Relaxed structures from a DFT study of the reaction AlMe2* → AlMe* + Me* (further dissociation; following AlMe3 → AlMe2* + Me*; the grafted Al is bonded to two O of the surface) on bare anatase TiO2(101)

They can include metastable forms and reference structures, such as a clean host or a free molecule. Learned potentials proposed many of the starting structures, and made any amorphous part.

A slab (AlC3H9O96Ti48), relaxed in r2SCAN+rVV10 with the first 36 atoms held:
157
Lattice="11.3252 0 0 0 10.2475 0 0 0 30" pbc="T T F"
O 3.773 1.525 6
O 7.548 1.525 6
O 11.323 1.525 6
O 1.885 6.649 6
O 5.661 6.649 6
O 9.436 6.649 6
O 1.886 3.627 6.66
O 5.661 3.627 6.66
O 9.436 3.627 6.66
O 3.773 8.751 6.66
O 7.548 8.751 6.66
O 11.323 8.751 6.66
Ti 3.774 3.12 6.878
Ti 7.549 3.12 6.878
Ti 11.324 3.12 6.878
Ti 1.886 8.243 6.878
Ti 5.661 8.243 6.878
Ti 9.436 8.243 6.878
Ti 3.773 0.345 7.408
Ti 7.548 0.345 7.408
Ti 11.323 0.345 7.408
O 3.773 5.083 7.402
O 7.548 5.083 7.402
O 11.323 5.083 7.402
Ti 1.885 5.469 7.408
Ti 5.66 5.469 7.408
Ti 9.435 5.469 7.408
O 1.886 10.207 7.402
O 5.661 10.207 7.402
O 9.436 10.207 7.402
O 3.773 2.171 8.378
O 7.549 2.171 8.378
O 11.324 2.171 8.378
O 1.886 7.295 8.378
O 5.661 7.295 8.378
O 9.436 7.295 8.378
O 5.657 5.041 9.449
O 7.549 10.165 9.445
O 1.882 5.035 9.467
O 9.438 5.039 9.452
O 0 10.167 9.451
O 3.774 10.165 9.457
Ti 3.765 1.664 10.319
Ti 7.551 1.673 10.318
Ti 11.324 1.672 10.32
Ti 1.889 6.768 10.314
Ti 5.66 6.802 10.312
Ti 9.441 6.795 10.321
O 1.883 2.07 10.377
O 5.659 2.069 10.369
O 9.436 2.073 10.371
O 0.003 7.19 10.373
O 3.775 7.191 10.374
O 7.549 7.192 10.366
O 3.77 3.564 10.946
O 7.547 3.565 10.947
O 1.889 8.689 10.939
O 5.661 8.688 10.939
O 9.439 8.689 10.936
O 11.323 3.564 10.958
Ti 1.885 3.937 11.048
Ti 5.655 3.942 10.981
Ti 9.436 3.955 10.996
Ti 0.009 9.07 10.989
Ti 3.766 9.07 11.005
Ti 7.552 9.072 10.981
O 0.004 0.614 11.845
O 7.55 0.609 11.836
O 5.666 5.734 11.841
O 9.437 5.738 11.843
O 3.758 0.616 11.852
O 1.899 5.734 11.854
O 7.549 8.656 12.947
O 1.888 3.527 13.01
O 5.633 3.528 12.95
O 9.437 3.543 12.967
O 0.007 8.664 12.952
O 3.776 8.658 12.969
Ti 3.754 0.194 13.814
Ti 7.553 0.198 13.797
Ti 11.319 0.203 13.799
O 5.652 0.586 13.849
Ti 1.896 5.283 13.803
Ti 5.666 5.343 13.771
Ti 9.448 5.323 13.816
O 1.88 0.592 13.903
O 9.436 0.58 13.864
O 0.008 5.705 13.851
O 3.783 5.698 13.875
O 7.555 5.706 13.855
O 7.55 2.081 14.388
O 11.31 2.076 14.445
O 1.895 7.205 14.427
O 5.667 7.195 14.436
O 9.443 7.204 14.418
O 3.768 2.064 14.52
Ti 5.657 2.454 14.454
Ti 9.433 2.484 14.492
Ti 0.019 7.59 14.469
Ti 3.765 7.591 14.51
Ti 7.56 7.604 14.471
Ti 1.868 2.445 14.651
O 5.702 4.231 15.328
O 3.766 9.358 15.348
O 7.547 9.36 15.333
O 11.322 9.352 15.34
O 9.461 4.246 15.365
O 1.888 4.276 15.385
O 5.775 1.995 16.421
O 9.375 2.008 16.432
O 0.002 7.108 16.407
O 7.577 7.119 16.423
O 1.756 2.082 16.541
O 3.77 7.127 16.46
O 3.799 4.31 17.248
Ti 1.916 3.815 17.345
Ti 5.657 3.913 17.252
Ti 11.296 8.979 17.34
O 5.673 9.379 17.318
Ti 9.46 3.815 17.412
O 7.553 4.191 17.429
Ti 3.781 8.944 17.372
Ti 7.542 8.932 17.381
O 9.401 9.328 17.365
O 1.894 9.374 17.413
O 0.028 4.18 17.492
Ti 5.685 1.03 17.895
Ti 9.421 1.044 17.924
Ti 0.022 6.193 17.924
Ti 7.578 6.168 17.923
O 11.264 0.562 18.027
Ti 3.768 6.183 18.006
O 1.89 5.709 18.128
O 5.69 5.684 18.086
O 9.45 5.668 18.141
O 3.827 0.518 18.161
O 7.521 0.542 18.21
Ti 1.921 0.908 18.218
O 9.443 2.635 18.815
O 5.359 2.716 18.767
O 3.818 7.829 18.81
O 7.524 7.768 18.796
O 11.309 7.802 18.768
O 2.398 2.766 18.869
Al 3.905 3.088 19.879
C 1.503 0.436 20.21
H 3.307 5.829 20.175
H 1.046 9.69 20.218
C 3.918 4.979 20.505
H 0.811 1.17 20.628
H 4.927 5.358 20.692
H 2.427 0.427 20.785
H 4.517 0.878 21.146
C 4.286 1.917 21.402
H 3.486 4.82 21.504
H 5.178 2.322 21.895
H 3.497 1.891 22.158

A slab (AlC3H9O96Ti48), relaxed in r2SCAN+rVV10 with the first 36 atoms held:
157
Lattice="11.3252 0 0 0 10.2475 0 0 0 30" pbc="T T F"
O 3.773 1.525 6
O 7.548 1.525 6
O 11.323 1.525 6
O 1.885 6.649 6
O 5.661 6.649 6
O 9.436 6.649 6
O 1.886 3.627 6.66
O 5.661 3.627 6.66
O 9.436 3.627 6.66
O 3.773 8.751 6.66
O 7.548 8.751 6.66
O 11.323 8.751 6.66
Ti 3.774 3.12 6.878
Ti 7.549 3.12 6.878
Ti 11.324 3.12 6.878
Ti 1.886 8.243 6.878
Ti 5.661 8.243 6.878
Ti 9.436 8.243 6.878
Ti 3.773 0.345 7.408
Ti 7.548 0.345 7.408
Ti 11.323 0.345 7.408
O 3.773 5.083 7.402
O 7.548 5.083 7.402
O 11.323 5.083 7.402
Ti 1.885 5.469 7.408
Ti 5.66 5.469 7.408
Ti 9.435 5.469 7.408
O 1.886 10.207 7.402
O 5.661 10.207 7.402
O 9.436 10.207 7.402
O 3.773 2.171 8.378
O 7.549 2.171 8.378
O 11.324 2.171 8.378
O 1.886 7.295 8.378
O 5.661 7.295 8.378
O 9.436 7.295 8.378
O 5.658 5.041 9.449
O 7.549 10.165 9.446
O 1.881 5.034 9.466
O 9.438 5.038 9.452
O 0 10.167 9.451
O 3.774 10.165 9.457
Ti 3.765 1.664 10.321
Ti 7.551 1.672 10.318
Ti 11.324 1.672 10.32
Ti 1.889 6.769 10.314
Ti 5.66 6.801 10.312
Ti 9.441 6.795 10.321
O 1.883 2.07 10.377
O 5.659 2.069 10.369
O 9.436 2.073 10.371
O 0.003 7.19 10.374
O 3.775 7.191 10.374
O 7.548 7.192 10.366
O 3.77 3.563 10.946
O 7.547 3.564 10.947
O 1.889 8.689 10.939
O 5.661 8.688 10.939
O 9.439 8.688 10.937
O 11.323 3.564 10.957
Ti 1.885 3.938 11.047
Ti 5.656 3.94 10.981
Ti 9.436 3.955 10.996
Ti 0.009 9.07 10.989
Ti 3.766 9.07 11.005
Ti 7.551 9.071 10.982
O 0.003 0.614 11.845
O 7.55 0.608 11.836
O 5.667 5.734 11.842
O 9.437 5.738 11.843
O 3.758 0.615 11.852
O 1.899 5.734 11.853
O 5.634 3.528 12.949
O 7.549 8.656 12.947
O 1.888 3.527 13.01
O 9.437 3.543 12.967
O 0.007 8.664 12.952
O 3.776 8.657 12.969
Ti 3.754 0.193 13.815
Ti 7.553 0.197 13.797
Ti 11.32 0.203 13.799
O 5.652 0.586 13.849
Ti 1.896 5.284 13.804
Ti 5.667 5.343 13.77
Ti 9.448 5.322 13.816
O 1.88 0.591 13.903
O 9.436 0.58 13.864
O 0.008 5.705 13.85
O 3.783 5.698 13.875
O 7.555 5.705 13.855
O 7.549 2.08 14.387
O 11.31 2.075 14.445
O 1.895 7.204 14.427
O 5.667 7.195 14.436
O 9.443 7.204 14.419
O 3.768 2.063 14.519
Ti 5.656 2.453 14.454
Ti 9.432 2.483 14.491
Ti 0.018 7.59 14.469
Ti 3.765 7.59 14.51
Ti 7.56 7.603 14.472
Ti 1.868 2.446 14.648
O 5.702 4.23 15.328
O 3.766 9.357 15.348
O 7.547 9.359 15.333
O 11.322 9.351 15.34
O 9.461 4.245 15.365
O 1.888 4.276 15.384
O 5.774 1.994 16.421
O 9.374 2.007 16.431
O 0.002 7.107 16.407
O 7.576 7.117 16.424
O 1.756 2.081 16.54
O 3.77 7.125 16.459
O 3.799 4.309 17.246
Ti 1.916 3.811 17.345
Ti 5.658 3.913 17.252
Ti 11.295 8.977 17.34
O 5.674 9.377 17.318
Ti 9.461 3.815 17.411
O 7.553 4.19 17.428
Ti 3.783 8.942 17.371
Ti 7.542 8.93 17.382
O 9.401 9.327 17.366
O 1.894 9.371 17.413
O 0.028 4.179 17.492
Ti 5.685 1.029 17.894
Ti 9.421 1.043 17.923
Ti 0.023 6.191 17.925
Ti 7.579 6.166 17.923
O 11.264 0.561 18.026
Ti 3.767 6.18 18.006
O 1.89 5.708 18.128
O 5.69 5.681 18.086
O 9.45 5.666 18.142
O 3.827 0.518 18.157
O 7.521 0.54 18.209
Ti 1.919 0.903 18.214
O 9.443 2.633 18.814
O 5.358 2.715 18.767
O 3.819 7.827 18.81
O 7.524 7.766 18.796
O 11.308 7.8 18.768
O 2.397 2.766 18.867
Al 3.904 3.089 19.877
C 1.509 0.429 20.208
H 3.337 5.848 20.174
H 1.026 9.697 20.219
C 3.917 4.978 20.507
H 0.844 1.18 20.64
H 4.928 5.334 20.725
H 2.442 0.391 20.768
H 4.525 0.886 21.147
C 4.278 1.922 21.403
H 3.454 4.816 21.491
H 5.159 2.335 21.91
H 3.479 1.884 22.148

A slab (AlC3H9O96Ti48), relaxed in r2SCAN+rVV10 with the first 36 atoms held:
157
Lattice="11.3252 0 0 0 10.2475 0 0 0 30" pbc="T T F"
O 3.773 1.525 6
O 7.548 1.525 6
O 11.323 1.525 6
O 1.885 6.649 6
O 5.661 6.649 6
O 9.436 6.649 6
O 1.886 3.627 6.66
O 5.661 3.627 6.66
O 9.436 3.627 6.66
O 3.773 8.751 6.66
O 7.548 8.751 6.66
O 11.323 8.751 6.66
Ti 3.774 3.12 6.878
Ti 7.549 3.12 6.878
Ti 11.324 3.12 6.878
Ti 1.886 8.243 6.878
Ti 5.661 8.243 6.878
Ti 9.436 8.243 6.878
Ti 3.773 0.345 7.408
Ti 7.548 0.345 7.408
Ti 11.323 0.345 7.408
O 3.773 5.083 7.402
O 7.548 5.083 7.402
O 11.323 5.083 7.402
Ti 1.885 5.469 7.408
Ti 5.66 5.469 7.408
Ti 9.435 5.469 7.408
O 1.886 10.207 7.402
O 5.661 10.207 7.402
O 9.436 10.207 7.402
O 3.773 2.171 8.378
O 7.549 2.171 8.378
O 11.324 2.171 8.378
O 1.886 7.295 8.378
O 5.661 7.295 8.378
O 9.436 7.295 8.378
O 1.886 5.04 9.449
O 5.66 5.044 9.45
O 9.436 5.044 9.449
O 3.773 10.16 9.461
O 7.548 10.162 9.454
O 11.324 10.16 9.461
Ti 3.777 1.662 10.324
Ti 7.549 1.669 10.323
Ti 11.321 1.661 10.324
Ti 1.886 6.791 10.299
Ti 5.66 6.801 10.319
Ti 9.437 6.8 10.319
O 1.886 2.064 10.372
O 5.661 2.066 10.374
O 9.436 2.067 10.374
O 0 7.2 10.37
O 3.772 7.199 10.37
O 7.549 7.2 10.368
O 3.775 3.564 10.934
O 7.549 3.565 10.937
O 11.322 3.564 10.934
Ti 1.887 3.929 11.005
Ti 5.661 3.952 10.988
Ti 9.438 3.952 10.987
O 1.886 8.688 10.962
O 5.66 8.689 10.955
O 9.437 8.69 10.956
Ti 0.002 9.074 11.011
Ti 3.77 9.074 11.011
Ti 7.549 9.076 10.997
O 7.549 0.609 11.847
O 1.887 5.738 11.828
O 5.661 5.74 11.84
O 9.437 5.74 11.839
O 0.003 0.611 11.855
O 3.769 0.61 11.855
O 1.885 3.535 12.959
O 5.655 3.541 12.951
O 9.441 3.54 12.951
O 3.783 8.656 12.99
O 7.548 8.654 12.972
O 11.314 8.657 12.988
Ti 1.885 5.332 13.737
Ti 3.78 0.186 13.828
Ti 7.549 0.193 13.819
Ti 11.317 0.187 13.828
Ti 5.657 5.336 13.801
Ti 9.437 5.337 13.801
O 3.775 5.723 13.849
O 7.548 5.73 13.841
O 11.323 5.723 13.849
O 1.886 0.58 13.886
O 5.66 0.577 13.871
O 9.438 0.577 13.871
O 3.776 2.078 14.436
O 7.549 2.08 14.413
O 11.321 2.078 14.436
O 1.886 7.21 14.433
Ti 1.888 2.434 14.54
Ti 5.664 2.482 14.473
Ti 9.436 2.483 14.473
O 5.656 7.196 14.486
O 9.441 7.196 14.484
Ti 0.008 7.597 14.528
Ti 3.764 7.597 14.531
Ti 7.548 7.602 14.501
O 5.675 4.242 15.332
O 9.422 4.243 15.331
O 1.888 4.294 15.305
O 0.011 9.359 15.38
O 3.762 9.359 15.38
O 7.549 9.367 15.361
O 5.672 2.009 16.42
O 9.424 2.009 16.421
O 7.549 7.125 16.448
O 1.885 2.072 16.47
O 0.07 7.111 16.488
O 3.701 7.11 16.491
Ti 1.885 3.772 17.15
O 0.008 4.265 17.324
O 3.764 4.266 17.326
Ti 5.647 3.849 17.359
Ti 9.448 3.848 17.359
O 7.549 4.243 17.384
Ti 0.004 8.985 17.418
Ti 3.768 8.984 17.419
Ti 7.549 8.962 17.407
O 5.661 9.348 17.39
O 9.438 9.349 17.391
O 1.887 9.427 17.481
Ti 5.668 1.072 17.931
Ti 9.43 1.073 17.933
Ti 7.549 6.183 17.945
Ti 3.793 6.186 18.019
Ti 11.303 6.186 18.012
O 3.81 0.581 18.176
O 7.549 0.554 18.173
O 11.289 0.581 18.176
O 5.656 5.689 18.154
O 9.443 5.688 18.155
Ti 1.887 0.986 18.356
O 1.883 5.576 18.403
O 5.654 2.688 18.783
O 9.447 2.689 18.784
O 3.779 7.817 18.84
O 7.549 7.786 18.818
O 11.32 7.813 18.838
O 1.89 2.886 18.886
Al 1.901 4.399 19.914
H 4.476 4.189 20.347
H 10.63 4.346 20.311
C 1.885 0.467 20.366
H 1.888 9.623 20.441
C 3.641 4.768 20.747
H 0.989 0.871 20.841
H 2.779 0.874 20.843
C 0.19 4.764 20.797
H 3.929 5.827 20.766
H 0.018 5.831 20.979
H 0.215 4.306 21.793
H 3.562 4.494 21.806

A slab (AlC3H9O96Ti48), relaxed in r2SCAN+rVV10 with the first 36 atoms held:
157
Lattice="11.3252 0 0 0 10.2475 0 0 0 30" pbc="T T F"
O 3.773 1.525 6
O 7.548 1.525 6
O 11.323 1.525 6
O 1.886 6.649 6
O 5.661 6.649 6
O 9.436 6.649 6
O 1.886 3.627 6.66
O 5.661 3.627 6.66
O 9.436 3.627 6.66
O 3.773 8.751 6.66
O 7.548 8.751 6.66
O 11.323 8.751 6.66
Ti 3.774 3.12 6.878
Ti 7.549 3.12 6.878
Ti 11.324 3.12 6.878
Ti 1.886 8.243 6.878
Ti 5.661 8.243 6.878
Ti 9.436 8.243 6.878
Ti 3.773 0.345 7.408
Ti 7.548 0.345 7.408
Ti 11.323 0.345 7.408
O 3.773 5.083 7.402
O 7.548 5.083 7.402
O 11.324 5.083 7.402
Ti 1.885 5.469 7.408
Ti 5.66 5.469 7.408
Ti 9.435 5.469 7.408
O 1.886 10.207 7.402
O 5.661 10.207 7.402
O 9.436 10.207 7.402
O 3.774 2.171 8.378
O 7.549 2.171 8.378
O 11.324 2.171 8.378
O 1.886 7.295 8.378
O 5.661 7.295 8.378
O 9.436 7.295 8.378
O 9.435 5.043 9.449
O 1.887 5.044 9.451
O 5.661 5.043 9.453
O 0 10.161 9.456
O 3.774 10.159 9.462
O 7.547 10.162 9.452
Ti 3.777 1.637 10.312
Ti 0.001 1.664 10.319
Ti 7.542 1.669 10.321
Ti 1.892 6.802 10.312
Ti 5.658 6.794 10.321
Ti 9.436 6.801 10.313
O 1.886 2.066 10.369
O 5.661 2.068 10.371
O 9.436 2.067 10.367
O 3.773 7.193 10.378
O 7.55 7.192 10.372
O 11.324 7.192 10.373
O -0.001 3.564 10.931
O 3.773 3.567 10.94
O 7.549 3.563 10.941
O 9.436 8.687 10.944
Ti 1.895 3.938 10.98
Ti 5.652 3.948 10.992
Ti 9.437 3.94 10.975
O 1.884 8.686 10.951
O 5.663 8.687 10.952
Ti 0 9.072 11.002
Ti 7.545 9.075 10.993
Ti 3.774 9.065 11.059
O 3.775 0.618 11.846
O 7.55 0.607 11.844
O 11.322 0.609 11.849
O 1.891 5.737 11.846
O 5.655 5.738 11.848
O 9.437 5.733 11.844
O 9.448 3.526 12.949
O 1.872 3.534 12.951
O 5.665 3.542 12.959
O 11.321 8.647 12.972
O 3.771 8.663 12.99
O 7.553 8.652 12.967
Ti 3.782 0.136 13.817
Ti 0.002 0.183 13.812
Ti 7.53 0.19 13.813
Ti 1.898 5.345 13.769
Ti 5.658 5.323 13.808
Ti 9.435 5.337 13.772
O 1.883 0.577 13.855
O 5.664 0.57 13.861
O 9.438 0.574 13.858
O 3.773 5.698 13.897
O 7.55 5.702 13.868
O 11.323 5.698 13.873
O 3.78 2.088 14.388
O 7.542 2.071 14.405
Ti 1.906 2.448 14.449
Ti 9.43 2.448 14.447
O 5.666 7.197 14.441
O 9.435 7.191 14.441
O -0.001 2.058 14.477
Ti 5.644 2.473 14.478
O 1.881 7.193 14.45
Ti 0.001 7.587 14.511
Ti 7.541 7.601 14.494
Ti 3.779 7.563 14.668
O 1.896 4.227 15.338
O 9.424 4.222 15.336
O 5.667 4.224 15.357
O 0.004 9.35 15.356
O 3.781 9.405 15.382
O 7.538 9.356 15.362
O 2.01 1.993 16.415
O 5.644 1.973 16.429
O 9.332 1.985 16.418
O 7.536 7.115 16.445
O 11.311 7.112 16.463
O 3.787 7.177 16.482
Ti 1.899 3.908 17.248
Ti 9.46 3.874 17.257
O 11.317 4.266 17.261
Ti 5.663 3.819 17.379
O 3.76 4.183 17.443
O 7.576 4.167 17.412
Ti 3.785 8.84 17.415
Ti 0.01 8.94 17.378
Ti 7.527 8.937 17.408
O 5.663 9.334 17.445
O 1.897 9.35 17.403
O 9.428 9.35 17.382
Ti 1.925 1.016 17.881
Ti 5.634 1.049 17.944
Ti 9.424 1.004 17.88
Ti 7.544 6.158 17.941
Ti 11.319 6.179 18
O 0.001 0.533 18.052
O 9.429 5.647 18.121
O 1.868 5.665 18.096
O 3.759 0.59 18.197
O 7.563 0.558 18.178
O 5.699 5.635 18.168
Ti 3.783 6.03 18.431
O 9.796 2.649 18.784
O 1.529 2.669 18.776
O 5.679 2.653 18.802
O 7.568 7.758 18.815
O 11.32 7.805 18.82
O 3.771 7.805 18.896
Al 0.007 2.908 19.829
H 0.578 5.56 20.168
H 3.639 4.178 20.351
C 3.719 5.268 20.358
C 11.251 4.758 20.54
H 10.234 5.152 20.617
H 11.287 0.471 20.8
H 4.638 5.568 20.867
H 2.864 5.705 20.88
C 0.013 1.494 21.184
H 0.28 4.665 21.575
H 0.917 1.552 21.8
H 10.494 1.613 21.872

A slab (AlC3H9O96Ti48), relaxed in r2SCAN+rVV10 with the first 36 atoms held:
157
Lattice="11.3252 0 0 0 10.2475 0 0 0 30" pbc="T T F"
O 3.773 1.525 6
O 7.548 1.525 6
O 11.323 1.525 6
O 1.886 6.649 6
O 5.661 6.649 6
O 9.436 6.649 6
O 1.886 3.627 6.66
O 5.661 3.627 6.66
O 9.436 3.627 6.66
O 3.773 8.751 6.66
O 7.548 8.751 6.66
O 11.323 8.751 6.66
Ti 3.774 3.12 6.878
Ti 7.549 3.12 6.878
Ti 11.324 3.12 6.878
Ti 1.886 8.243 6.878
Ti 5.661 8.243 6.878
Ti 9.436 8.243 6.878
Ti 3.773 0.345 7.408
Ti 7.548 0.345 7.408
Ti 11.323 0.345 7.408
O 3.773 5.083 7.402
O 7.548 5.083 7.402
O 11.324 5.083 7.402
Ti 1.885 5.469 7.408
Ti 5.66 5.469 7.408
Ti 9.435 5.469 7.408
O 1.886 10.207 7.402
O 5.661 10.207 7.402
O 9.436 10.207 7.402
O 3.774 2.171 8.378
O 7.549 2.171 8.378
O 11.324 2.171 8.378
O 1.886 7.295 8.378
O 5.661 7.295 8.378
O 9.436 7.295 8.378
O 9.435 5.043 9.448
O 1.887 5.044 9.451
O 5.662 5.043 9.453
O 0 10.161 9.455
O 3.773 10.16 9.461
O 7.547 10.161 9.451
Ti 3.777 1.637 10.312
Ti 0.002 1.665 10.319
Ti 7.542 1.67 10.321
Ti 1.892 6.801 10.313
Ti 5.658 6.794 10.322
Ti 9.435 6.802 10.313
O 1.886 2.066 10.369
O 5.661 2.068 10.371
O 9.436 2.067 10.366
O 3.773 7.193 10.378
O 7.55 7.193 10.372
O 11.324 7.193 10.373
O -0.001 3.564 10.93
O 3.774 3.568 10.94
O 7.549 3.563 10.94
O 9.436 8.688 10.945
Ti 1.895 3.939 10.98
Ti 5.652 3.948 10.992
Ti 9.437 3.94 10.975
O 1.884 8.687 10.951
O 5.663 8.687 10.952
Ti 0 9.072 11.002
Ti 7.545 9.076 10.993
Ti 3.775 9.065 11.06
O 3.775 0.618 11.846
O 7.55 0.607 11.843
O 11.322 0.61 11.849
O 1.891 5.737 11.846
O 5.656 5.738 11.848
O 9.437 5.733 11.843
O 9.448 3.527 12.948
O 1.872 3.535 12.95
O 5.665 3.542 12.958
O 11.321 8.647 12.972
O 3.771 8.663 12.989
O 7.552 8.653 12.968
Ti 3.783 0.138 13.817
Ti 0.003 0.183 13.813
Ti 7.532 0.188 13.814
Ti 1.897 5.345 13.769
Ti 5.655 5.323 13.808
Ti 9.435 5.338 13.77
O 1.883 0.577 13.855
O 5.664 0.57 13.86
O 9.437 0.574 13.858
O 3.773 5.699 13.896
O 7.55 5.703 13.866
O 11.323 5.698 13.872
O 3.781 2.088 14.387
O 7.543 2.072 14.405
Ti 1.909 2.448 14.449
Ti 9.432 2.449 14.446
O 5.666 7.197 14.443
O 9.435 7.191 14.441
O 11.324 2.058 14.477
Ti 5.648 2.472 14.477
O 1.881 7.193 14.451
Ti 0.001 7.587 14.512
Ti 7.54 7.599 14.495
Ti 3.778 7.564 14.669
O 1.896 4.227 15.337
O 9.424 4.222 15.334
O 5.667 4.225 15.356
O 0.004 9.351 15.356
O 3.782 9.406 15.381
O 7.538 9.356 15.363
O 2.01 1.994 16.414
O 5.644 1.973 16.428
O 9.332 1.986 16.418
O 7.538 7.115 16.445
O 11.31 7.113 16.463
O 3.785 7.178 16.483
Ti 1.897 3.909 17.249
Ti 9.458 3.875 17.257
O 11.316 4.268 17.258
Ti 5.662 3.82 17.378
O 3.76 4.185 17.442
O 7.576 4.168 17.409
Ti 3.785 8.84 17.416
Ti 0.01 8.94 17.379
Ti 7.527 8.938 17.408
O 5.663 9.335 17.445
O 1.897 9.351 17.403
O 9.429 9.351 17.382
Ti 1.926 1.017 17.879
Ti 5.634 1.05 17.943
Ti 9.425 1.005 17.88
Ti 7.545 6.16 17.943
Ti 11.319 6.178 18
O 0.001 0.534 18.052
O 9.429 5.646 18.123
O 1.867 5.664 18.099
O 3.759 0.591 18.197
O 7.563 0.559 18.176
O 5.699 5.636 18.169
Ti 3.784 6.03 18.432
O 1.528 2.671 18.774
O 5.679 2.654 18.801
O 9.795 2.651 18.783
O 7.567 7.759 18.815
O 11.32 7.805 18.82
O 3.772 7.806 18.896
Al 0.006 2.909 19.827
H 0.554 5.575 20.169
H 3.646 4.183 20.354
C 3.719 5.273 20.359
C 11.251 4.755 20.545
H 10.229 5.131 20.647
H 11.128 0.483 20.808
H 4.636 5.579 20.871
H 2.86 5.707 20.877
C 0.012 1.491 21.179
H 0.304 4.659 21.571
H 0.983 1.44 21.685
H 10.598 1.697 21.96

A slab (AlC3H9O96Ti48), relaxed in r2SCAN+rVV10 with the first 36 atoms held:
157
Lattice="11.3252 0 0 0 10.2475 0 0 0 30" pbc="T T F"
O 3.773 1.525 6
O 7.548 1.525 6
O 11.323 1.525 6
O 1.886 6.649 6
O 5.661 6.649 6
O 9.436 6.649 6
O 1.886 3.627 6.66
O 5.661 3.627 6.66
O 9.436 3.627 6.66
O 3.773 8.751 6.66
O 7.548 8.751 6.66
O 11.323 8.751 6.66
Ti 3.774 3.12 6.878
Ti 7.549 3.12 6.878
Ti 11.324 3.12 6.878
Ti 1.886 8.243 6.878
Ti 5.661 8.243 6.878
Ti 9.436 8.243 6.878
Ti 3.773 0.345 7.408
Ti 7.548 0.345 7.408
Ti 11.323 0.345 7.408
O 3.773 5.083 7.402
O 7.548 5.083 7.402
O 11.324 5.083 7.402
Ti 1.885 5.469 7.408
Ti 5.66 5.469 7.408
Ti 9.435 5.469 7.408
O 1.886 10.207 7.402
O 5.661 10.207 7.402
O 9.436 10.207 7.402
O 3.774 2.171 8.378
O 7.549 2.171 8.378
O 11.324 2.171 8.378
O 1.886 7.295 8.378
O 5.661 7.295 8.378
O 9.436 7.295 8.378
O 1.882 5.041 9.452
O 5.662 5.042 9.456
O 9.435 5.036 9.465
O -0.001 10.166 9.452
O 3.775 10.163 9.457
O 7.548 10.166 9.451
Ti 3.778 1.643 10.31
Ti 7.544 1.672 10.319
Ti 11.319 1.674 10.319
Ti 1.891 6.808 10.305
Ti 5.662 6.794 10.323
Ti 9.435 6.778 10.308
O 1.885 2.072 10.368
O 5.661 2.071 10.371
O 9.434 2.072 10.374
O -0.001 7.189 10.375
O 3.774 7.191 10.375
O 7.552 7.19 10.372
O 3.773 3.568 10.944
O 1.884 8.688 10.939
O 5.665 8.688 10.942
O 9.438 8.69 10.933
O 7.547 3.563 10.953
O 11.322 3.562 10.955
Ti 1.895 3.935 10.98
Ti 9.432 3.935 11.034
Ti 5.653 3.95 10.998
Ti 3.778 9.063 11.047
Ti 7.554 9.072 10.99
Ti 11.318 9.072 10.991
O 3.773 0.619 11.84
O 7.556 0.611 11.843
O 11.313 0.617 11.846
O 1.903 5.741 11.842
O 5.659 5.74 11.852
O 9.435 5.739 11.851
O 1.876 3.543 12.964
O 5.663 3.544 12.963
O 9.429 3.539 13.005
O 3.775 8.666 12.975
O 7.552 8.66 12.956
O 11.323 8.664 12.955
Ti 1.895 5.371 13.741
Ti 3.785 0.144 13.8
Ti 7.531 0.201 13.799
Ti 11.314 0.199 13.799
O 1.881 0.591 13.844
Ti 5.665 5.323 13.816
Ti 9.442 5.301 13.774
O 0.003 5.717 13.838
O 5.661 0.575 13.857
O 9.435 0.584 13.885
O 3.772 5.684 13.911
O 7.561 5.686 13.892
O 3.775 2.094 14.389
O 7.537 2.075 14.422
Ti 1.904 2.436 14.448
O 1.885 7.206 14.423
O 5.67 7.198 14.419
O 9.437 7.213 14.41
O 0.001 2.056 14.494
Ti 5.649 2.476 14.483
Ti 7.559 7.597 14.481
Ti 11.313 7.592 14.478
Ti 9.432 2.416 14.606
Ti 3.783 7.563 14.647
O 0 9.358 15.344
O 7.541 9.355 15.346
O 5.675 4.228 15.364
O 1.83 4.262 15.358
O 9.535 4.285 15.394
O 3.773 9.404 15.36
O 2.014 2.02 16.419
O 5.622 1.982 16.426
O 7.549 7.117 16.426
O 11.3 7.112 16.418
O 9.308 2.055 16.477
O 3.787 7.172 16.465
Ti 9.362 3.775 17.234
Ti 1.981 3.93 17.186
Ti 0.006 8.985 17.337
Ti 5.672 3.819 17.388
O 3.773 4.17 17.44
O 7.566 4.162 17.438
Ti 3.777 8.835 17.377
Ti 7.507 8.963 17.358
O 5.638 9.329 17.383
O 1.901 9.358 17.351
O 9.429 9.358 17.398
O 0.011 4.174 17.584
Ti 1.944 1.011 17.885
Ti 5.621 1.042 17.932
Ti 7.569 6.197 17.945
Ti 11.296 6.23 17.956
O 0.039 0.529 18.095
O 7.498 0.54 18.141
O 5.698 5.644 18.147
O 1.878 5.68 18.054
O 9.431 5.686 18.114
O 3.756 0.569 18.211
Ti 9.418 0.856 18.276
Ti 3.789 6.06 18.434
O 1.611 2.623 18.844
O 5.67 2.65 18.799
O 0.016 7.82 18.791
O 7.538 7.792 18.793
O 9.767 2.692 18.866
O 3.767 7.819 18.886
Al 0.037 3.369 19.257
C 9.382 0.283 20.284
H 3.634 4.188 20.339
H 9.183 9.456 20.332
C 3.717 5.277 20.351
H 0.369 5.628 20.544
H 10.336 0.498 20.772
H 8.582 0.832 20.786
C 0.033 4.606 20.759
H 4.636 5.572 20.866
H 2.861 5.715 20.871
H 10.361 4.689 21.195
H 0.714 4.257 21.54
